hexagonal CsCaCO3F in P-62m, Ge replacing C (site 2 of 2), 1 in 6 by rMS-RPBEl (remark: doubtful: it includes the strain energy of another functional's geometry) → substitution energy 1.61 eV
orthorhombic Tl2Au4S3 in Pmmn, Cd replacing Au (site 2 of 2), 1 in 16 by HSE06 hybrid DFT (remark: doubtful: it includes the strain energy of another functional's geometry) → substitution energy 0.69 eV
trigonal W3MoCrN5 in P3m1, Ta replacing W (site 2 of 3), 1 in 12 by r2SCAN meta-GGA → substitution energy -2.40 eV
tetragonal Cu2HgSnTe4 in I-42m, Mn replacing Hg, 1 in 4 by DFT (PBEsol) → substitution energy 0.54 eV
Ta4GaP in P4/mcc, Zn substituting for Ga, 1 in 4 by DFT (PBEsol) → substitution energy 0.57 eV
tetragonal SnSi2As4 in P-42m, Bi replacing Sn, 1 in 4 by TM (remark: doubtful: it includes the strain energy of another functional's geometry) → substitution energy 0.94 eV
monoclinic Y2Cr2C3 in C2/m, P replacing C (3-fold site), 1 in 12 by DFT (PBEsol) → substitution energy -0.78 eV
Cr3Ge in Pm-3n, Co substituting for Ge, 1 in 8 by HSE06 hybrid DFT (remark: doubtful: it includes the strain energy of another functional's geometry) → substitution energy 2.14 eV